{"formula": "Sr₂AgAuO₄", "sg": "C2/m", "xc": "r²SCAN", "mean distance from Au to its 2 nearest neighbours [Å]": 2.020, "mean distance from Ag to its 2 nearest neighbours [Å]": 2.034}